Simulation summary

Compound  Space group  Functional  Result
CsKNiP2  No. 63  HSE06  calculated energy band gap 1.83 eV
KMnBi  No. 129  r2SCAN  cell volume per atom 31.4 Å3/atom